First-principles data

1. S adsorbed on clean W(110), coverage 10.6 nm⁻², 0.85 nm² supercell: r²SCAN+rVV10 (remark: from a provisional projection) mean ICOHP for S-W pairs where the added S binds to 3 W -3.56 eV, mean BO(S–W) by ICOBI, added S bonded to 3 W 0.59